| Crystal | Method | Remark | Schottky barrier to the conduction band [eV] | Schottky barrier to the valence band [eV] |
|---|---|---|---|---|
| ZrSe3 monolayer contacted by VS2 | r2SCAN+rVV10 with HSE06 band edges | this method failed a lab check: a barrier's change between two contacts, against spectra | 0.964 | 0.26 |